DFT results

PaCrHg2O6 in R-3 / r²SCAN+U shifted to the HSE06 gap / refractive index at long wavelengths 2.32 / electronic permittivity 5.37 / refractive index at 589 nm 2.41 / birefringence at long wavelengths 0.121 / birefringence at 589 nm 0.146 / onset of direct absorption at 1 per μm 3.12 eV
C18H14N2O4 in P-1 / r²SCAN+rVV10 shifted to the HSE06 gap / refractive index at long wavelengths 1.84 / electronic permittivity 3.39 / refractive index at 589 nm 1.90 / birefringence at long wavelengths 0.547 / birefringence at 589 nm 0.628 / Abbe number 18
Cr2NiRbO8 in P-3 / r²SCAN+U shifted to the HSE06 gap / refractive index at long wavelengths 2.20 / electronic permittivity 4.86 / refractive index at 589 nm 2.51 / birefringence at long wavelengths 0.205 / birefringence at 589 nm 0.549 / onset of direct absorption at 1 per μm 2.03 eV
K3LiSe2 in Ibam / r²SCAN+rVV10 shifted to the HSE06 gap / refractive index at long wavelengths 1.91 / electronic permittivity 3.65 / refractive index at 589 nm 2.01 / birefringence at long wavelengths 0.035 / birefringence at 589 nm 0.050 / Abbe number 11
PuBiBa2O6 in C2/m / r²SCAN shifted to the HSE06 gap / refractive index at long wavelengths 2.33 / electronic permittivity 5.43 / refractive index at 589 nm 2.51 / birefringence at long wavelengths 0.030 / birefringence at 589 nm 0.042 / onset of direct absorption at 1 per μm 2.90 eV
Cd2Li2RbF7 in I4/mmm / r²SCAN shifted to the HSE06 gap / refractive index at long wavelengths 1.48 / electronic permittivity 2.18 / refractive index at 589 nm 1.49 / birefringence at long wavelengths 0.000 / birefringence at 589 nm 0.000 / Abbe number 77
Rb2LiInP2 in Ibam / r²SCAN+rVV10 shifted to the HSE06 gap / refractive index at long wavelengths 2.55 / electronic permittivity 6.52 / refractive index at 589 nm 2.94 / birefringence at long wavelengths 0.150 / birefringence at 589 nm 0.263 / onset of direct absorption at 1 per μm 2.16 eV
Nb2Fe2BaO9 in Fmm2 / r²SCAN+U shifted to the HSE06 gap / refractive index at long wavelengths 2.16 / electronic permittivity 4.68 / refractive index at 589 nm 2.27 / birefringence at long wavelengths 0.073 / birefringence at 589 nm 0.107 / onset of direct absorption at 1 per μm 3.14 eV
Re3Tl2S6 in C2/c / r²SCAN shifted to the HSE06 gap / refractive index at long wavelengths 3.16 / electronic permittivity 9.96 / refractive index at 589 nm 3.76 / birefringence at long wavelengths 0.059 / birefringence at 589 nm 0.100 / onset of direct absorption at 1 per μm 2.09 eV
RbBCl3 in Pnnm / r²SCAN+rVV10 shifted to the HSE06 gap / refractive index at long wavelengths 1.70 / electronic permittivity 2.88 / refractive index at 589 nm 1.72 / birefringence at long wavelengths 0.052 / birefringence at 589 nm 0.055 / Abbe number 52
apatite-type strontium vanadate fluoride / r²SCAN shifted to the HSE06 gap / refractive index at long wavelengths 1.85 / electronic permittivity 3.42 / refractive index at 589 nm 1.89 / birefringence at long wavelengths 0.001 / birefringence at 589 nm 0.001 / Abbe number 34 [measured: refractive index = 1.8576 (at 589 nm, middle principal value)]
aurous chloride in I4_1/amd / r²SCAN shifted to the HSE06 gap + SOC / refractive index at long wavelengths 2.39 / electronic permittivity 5.71 / refractive index at 589 nm 2.60 / birefringence at long wavelengths 0.093 / birefringence at 589 nm 0.140 / onset of direct absorption at 1 per μm 1.88 eV
NH4CdBr3 in Pnma / r²SCAN+rVV10 shifted to the HSE06 gap / refractive index at long wavelengths 1.88 / electronic permittivity 3.55 / refractive index at 589 nm 1.93 / birefringence at long wavelengths 0.034 / birefringence at 589 nm 0.038 / Abbe number 27
Fe2(SeO3)3·H2O in P2_1/c / r²SCAN+U shifted to the HSE06 gap / refractive index at long wavelengths 1.91 / electronic permittivity 3.64 / refractive index at 589 nm 1.97 / birefringence at long wavelengths 0.148 / birefringence at 589 nm 0.166 / Abbe number 17
CoLi2Fr2O4 in P-1 / r²SCAN+U shifted to the HSE06 gap / refractive index at long wavelengths 1.91 / electronic permittivity 3.63 / refractive index at 589 nm 1.98 / birefringence at long wavelengths 0.070 / birefringence at 589 nm 0.088 / Abbe number 14
InMgTlCl6 in P-31c / r²SCAN+rVV10 shifted to the HSE06 gap / refractive index at long wavelengths 1.79 / electronic permittivity 3.22 / refractive index at 589 nm 1.83 / birefringence at long wavelengths 0.011 / birefringence at 589 nm 0.013 / Abbe number 29